Simulation summary

With ωB97X-D3(BJ), we obtain for the gas-phase reaction HfCpCl3 + Si(NH2)4 → Hf(NHSi(NH2)3)CpCl2 + HCl (second reactant: a molecular model of an amino group; surface modeled: silicon nitride) a r(Hf–Cl) of the reacting bond in the first reactant of 2.35 Å, a Hf-Cl Mayer BO (reacting bond, reactant 1) of 1.10, a Hirshfeld charge of Hf in the first reactant of 0.56 e, a R_H–N (reacting bond in reactant 2) of 1.01 Å and a Mayer bond order (MBO) of the reactive H–N bond in the second reactant of 0.95.
Calculations on gaseous HfCl3(OSiH3)⁺ (doublet, cation of: trichloro(siloxo)hafnium) with ωB97X-D3(BJ) yield a r(Hf-Cl) (center to ligand) of 2.294 Å, an internuclear separation R(Hf–O) of 2.030 Å, a narrowest Cl–Hf–Cl angle of 112 degrees, a largest ∠Cl–Hf–Cl of 113 degrees and a chlorine–hafnium–oxygen angle of 106 degrees.
Calculations on the gas-phase reaction HfCpCl3 + B(OH)(OSiH3)2 → Hf(OB(OSiH3)2)CpCl2 + HCl (second reactant: a molecular model of boron's hydroxyl; surface modeled: silica) with ωB97X-D3(BJ) yield a r(Hf–Cl) of the reacting bond in the first reactant of 2.35 Å, a Hf-Cl Mayer BO (reacting bond, reactant 1) of 1.10, a Hirshfeld charge of Hf in the first reactant of 0.56 e, a R_H–O (reacting bond in reactant 2) of 0.96 Å and a Mayer bond order (MBO) of the reactive H–O bond in the second reactant of 0.91.
Calculations on the transition state for HfCl$_4$ + Si(OH)$_2$(OSiH$_3$)$_2$ → Hf(OSi(OH)(OSiH$_3$)$_2$)Cl$_3$ + HCl in the gas phase (singlet path; second reactant: a molecular model of a geminal silanol; surface modeled: silica) with ωB97X-D3(BJ) (remark: another of the model's groups binds in the highest saddle, which may lie too low) yield a distance between the Hf and Cl atoms of the bond being broken of 2.71 Å, a Mayer bond order of the scissile hafnium–chlorine bond of 0.46, a distance between the H and O atoms of the bond being broken of 1.44 Å, a Mayer bond order of the scissile hydrogen–oxygen bond of 0.20, a forming Hf–O bond length of 2.12 Å and a Mayer's bond order for the nascent hafnium-oxygen bond of 0.67.
Calculations on gaseous HfCl3(OSiH3) with PBE0-D3(BJ) yield a R(Hf-Cl), central atom-ligand of 2.319 Å, a R(Hf-O), central atom-ligand of 1.886 Å, a q(Hf) of the central atom, IAO of 1.35 e and a QTAIM charge on the central Hf of 2.50 e.
Calculations on gaseous HfCl2(NEt2)⁻ (singlet, anion of: dichloro(diethylamido)hafnium) with ωB97X-D3(BJ) yield a r(Hf-Cl) (center to ligand) of 2.412 Å, an internuclear separation R(Hf–N) of 2.036 Å, a θ_Cl-Hf-Cl of 145 degrees and a chlorine–hafnium–nitrogen angle of 107 degrees.
With ωB97X-D3(BJ), we obtain for the transition state of the gas-phase reaction HfCpCl3 + HOSiH2OSiH2OH → Hf(OSiH2OSiH2OH)CpCl2 + HCl (singlet path; path: proton relay through the neighboring OH; second reactant: a molecular model of a pair of neighbouring silanols; surface modeled: silica) a distance between the Hf and Cl atoms of the bond being broken of 2.74 Å, a Mayer bond order of the scissile hafnium–chlorine bond of 0.47, a H-O distance (shorter breaking bond) of 1.29 Å, a H-O Mayer bond order (shorter breaking bond) of 0.34, a H-O distance (longer breaking bond) of 1.73 Å and a H-O Mayer bond order (longer breaking bond) of 0.09.
With ωB97X-D3(BJ), we obtain for the gas-phase reaction HfCpCl3 + cyclo[NHSiH2NHSiH2] → Hf(NHSiH2NHSiH2Cl)CpCl2 (second reactant: a molecular model of a silazane ring of two Si; surface modeled: silicon nitride) a r(Hf–Cl) of the reacting bond in the first reactant of 2.35 Å, a Hf-Cl Mayer BO (reacting bond, reactant 1) of 1.10 and a Hirshfeld charge of Hf in the first reactant of 0.56 e.
Calculations on the gas-phase reaction HfCl4 + SiH(OSiH3)3 → HfHCl3 + SiCl(OSiH3)3 (second reactant: a molecular model of a hydride; surface modeled: silica) with ωB97X-D3(BJ) yield a r(Hf–Cl) of the reacting bond in the first reactant of 2.31 Å, a Hf-Cl Mayer BO (reacting bond, reactant 1) of 1.17, a Hirshfeld charge of Hf in the first reactant of 0.66 e, a R_Si–H (reacting bond in reactant 2) of 1.47 Å, a Mayer bond order (MBO) of the reactive Si–H bond in the second reactant of 0.97 and a reaction-site Si charge in the second reactant from Hirshfeld population analysis of 0.56 e.
With ωB97X-D3(BJ), we obtain for the gas-phase reaction HfCpCl3 + SiH(OSiH3)3 → HfHCpCl2 + SiCl(OSiH3)3 (second reactant: a molecular model of a hydride; surface modeled: silica) a r(Hf–Cl) of the reacting bond in the first reactant of 2.35 Å, a Hf-Cl Mayer BO (reacting bond, reactant 1) of 1.10, a Hirshfeld charge of Hf in the first reactant of 0.56 e, a R_Si–H (reacting bond in reactant 2) of 1.47 Å, a Mayer bond order (MBO) of the reactive Si–H bond in the second reactant of 0.97 and a reaction-site Si charge in the second reactant from Hirshfeld population analysis of 0.56 e.
With ωB97X-D3(BJ), we obtain for the gas-phase reaction HfCp2Cl2 + SiH(OSiH3)3 → HfHCp2Cl + SiCl(OSiH3)3 (second reactant: a molecular model of a hydride; surface modeled: silica) a r(Hf–Cl) of the reacting bond in the first reactant of 2.41 Å, a Hf-Cl Mayer BO (reacting bond, reactant 1) of 1.03, a Hirshfeld charge of Hf in the first reactant of 0.51 e, a R_Si–H (reacting bond in reactant 2) of 1.47 Å, a Mayer bond order (MBO) of the reactive Si–H bond in the second reactant of 0.97 and a reaction-site Si charge in the second reactant from Hirshfeld population analysis of 0.56 e.
Calculations on the gas-phase reaction HfCl4 + Si(OH)(CH3)(OSiH3)2 → Hf(OSi(CH3)(OSiH3)2)Cl3 + HCl (second reactant: a molecular model of a silanol beside a methyl; surface modeled: a low-k organosilicate) with ωB97X-D3(BJ) yield a r(Hf–Cl) of the reacting bond in the first reactant of 2.31 Å, a Hf-Cl Mayer BO (reacting bond, reactant 1) of 1.17, a Hirshfeld charge of Hf in the first reactant of 0.66 e, a R_H–O (reacting bond in reactant 2) of 0.96 Å and a Mayer bond order (MBO) of the reactive H–O bond in the second reactant of 0.93.
Calculations on the gas-phase reaction HfCpCl3 + SiH3OSiOSiH3 → Hf(SiCl(OSiH3)2)CpCl2 (second reactant: a molecular model of a twofold Si, which is a silylene; surface modeled: silica) with ωB97X-D3(BJ) yield a r(Hf–Cl) of the reacting bond in the first reactant of 2.35 Å, a Hf-Cl Mayer BO (reacting bond, reactant 1) of 1.10 and a Hirshfeld charge of Hf in the first reactant of 0.56 e.